First-principles data

## Be3TeSe2 (I-4m2)
r2SCAN+rVV10 results
bulk elastic modulus: 73 GPa

## RbNa2 (P6_3/mmc, hexagonal)
r²SCAN results
density: 1.36 g/cm3
E_hull (compound itself excluded from the hull): 2 meV/atom
energy of cohesion: 0.96 eV atom⁻¹
density of states at the Fermi energy: 0.57 per eV per atom

## LiMgSbO4 (P4_122, tetragonal)
r²SCAN results
E_form: -2.2 eV atom⁻¹

## NiTh5O8 (P-3m1, trigonal)
r²SCAN results
remark: the magnetic order is undecided
magnetization M: 0.0 μB per atom

## Hf5TiC6 (P4/mmm, tetragonal), (001) slab
RPBE results
E_ads(N) from RPBE: 0.15 eV

## SrReO4 (Ama2, orthorhombic)
r²SCAN results
E_form: -2.3 eV atom⁻¹

## Os2GaAl3 (C2, monoclinic)
r2SCAN+rVV10 results
E_form: -0.5 eV atom⁻¹

## YAlO3 (Pnma), (100) surface
r²SCAN results
specific surface energy: 1.8 J m-2